Calculated properties

At the HSE06 on r2SCAN geometries level, a Zn atom (bonded to 4 O at 1.86 to 2.10 Å) in amorphous In-Ga-Zn oxide (In:Ga:Zn = 5:1:3) (defect-free, quenched sample 4) (remark: such values missed their lab check; a learned potential made the glass) shows a QCC C_Q for Zn-67 of -29.5 MHz.
At the r2SCAN+rVV10 with HSE06 band edges + a hydrogenic model with r2SCAN's band mass level, substitutional yttrium on the cadmium site in wurtzite cadmium selenide in P63mc (dopant-favourable growth limit, (Δμ_Y, Δμ_Cd) = (-3.31, 0) eV with respect to the elements) (remark: not checked against measurements) shows a defect formation energy of the 0 charge state for EF at the valence band edge of 1.06 eV.
According to LAK on r2SCAN geometries, an O atom (bonded to 1 In, 1 Ga and 1 Zn; 3.79 Å from the defect) at interstitial H (charge +1; as a hydroxyl; nearest metals In at 2.5 Å, Zn at 2.5 Å, Zn at 2.7 Å, Zn at 2.7 Å and In at 2.7 Å) in amorphous InGaZnO4 generated with a cooling rate of 270 K/ps (remark: such values missed their lab check; a learned potential made the glass) has a nuclear quadrupole coupling constant C_Q of ¹⁷O of 5.35 MHz.
At the rev-vdW-DF2//r2SCAN+rVV10 level, the reaction O-H* + Hf(NEt2)4 → O-Hf(NEt2)3* + HNEt2 (first ligand exchange) on hydroxylated monoclinic HfO2(-111) with 2.3×10¹⁴ cm⁻² terminal and 2.3×10¹⁴ cm⁻² bridging OH groups (surface cell area 1.31 nm²) (remark: not checked against measurements; includes a rearrangement after desorption) shows a desorption energy of the gaseous product of -0.25 eV.